With DFT-r2SCAN, we obtain for a Ga atom (bonded to 4 O; to 5 O without the defect; 3.08 Å from the defect) at an O vacancy holding one H (charge -1; as H on metal; the missing O was bonded to 2 In and 1 Ga; nearest metals In at 1.4 Å, In at 2.1 Å, Ga at 2.7 Å, Ga at 3.2 Å and Zn at 3.2 Å) in a-InGaZnO<sub>4</sub> at a low density of 5.53 g/cm³ (remark: such values missed their lab check; a learned potential made the glass; it may ionize in a larger cell; metals trap two of the electrons, and in HSE06 such forms are almost never as stable as charge +1) a ⁷¹Ga quadrupolar coupling constant C_Q of 13.8 MHz and an asymmetry η<sub>Q</sub> of the quadrupole coupling tensor of 0.83.